Sc₂YN₃ [P4/mmm], neutral Y antisite on the Sc site (site 2 of 3), 48-atom cell, chemical potentials of the pure elements by PBE (remark: doubtful: it includes the strain energy of another functional's geometry) -> defect formation energy 0.66 eV